formula, case, theory, remark, "theoretical intrinsic coercivity from the steepest slope of the polarization-reversal path, forward [MV/cm]", backward intrinsic coercive field (maximum-slope estimate from the switching path) [MV/cm]
wz-AlN with a cation-site In concentration of 8.33%, "film orientation (0001), biaxial strain +1%, one Al44In4N48 SQS, switching path: uniform, via layered hexagonal", r²SCAN+rVV10, this method missed its lab check; real films switch at far lower fields, 35.7, 35.6
nonstoichiometric wurtzite-type ZnO in which 6.25% of the oxygen positions are left empty and uncompensated, "Zn48O45 cell at zero stress, uniform ferroelectric switching through the h-BN-like structure", r²SCAN, the same calculation in r2SCAN+rVV10 missed its lab check; real films switch at far lower fields, 19.9, 20.2
wurtzite-structure ZnO, "uniform switching path through layered-hexagonal, (0001) film, ε_biax = +3%", LDA, the same calculation in r2SCAN+rVV10 missed its lab check; real films switch at far lower fields, 16.8, 16.8
polar orthorhombic ZrO2 (space group 29) with cation-site Lu at 6.25% and compensating O vacancies on 1.56% of the O sublattice, "unstressed, one Zr30Lu2O63 SQS, uniform polarization inversion, SA-type oxygen displacement across the cation planes, Pbcm structure on the path", PBEsol, the same calculation in r2SCAN+rVV10 missed its lab check; real films switch at far lower fields, 16.0, 14.9
polar orthorhombic (Pca21) Hf0.5Zr0.5O2 with Co on 3.12% of the cation sites and compensating vacancies on 1.56% of the O sites, "stress-free, one quasi-random Zr16Hf15CoO63 cell, uniform polarization reversal through the tetragonal structure", LDA, the same calculation in r2SCAN+rVV10 missed its lab check; real films switch at far lower fields, 11.0, 9.9
"orthorhombic Pca2₁ HfO2 with Ce on 12.5% of cation sites, the dopants ordered in consecutive neighbouring cation planes perpendicular to the polar phase's b axis", "uniform P → −P switching, polar ↔ spacer layer conversion, unstressed Hf28Ce4O64 cell", r²SCAN, the same calculation in r2SCAN+rVV10 missed its lab check; another path to the same state is lower; real films switch at far lower fields, 12.5, 12.6
polar orthorhombic HfO2 (space group 29) with cation-site In at 6.25% and compensating O vacancies on 1.56% of the O sublattice, "unstressed, one Hf30In2O63 SQS, uniform polarization inversion, SA-type oxygen displacement across the cation planes, Pbcm structure on the path", r²SCAN, the same calculation in r2SCAN+rVV10 missed its lab check; real films switch at far lower fields, 21.0, 19.1
polar orthorhombic HfO2 (space group 29) with a cation-site Te fraction of 3.12%, "unstressed, one Hf31TeO64 SQS, uniform polarization inversion, SA-type oxygen displacement across the cation planes, Pbcm structure on the path", PBEsol, the same calculation in r2SCAN+rVV10 missed its lab check; real films switch at far lower fields, 18.7, 18.0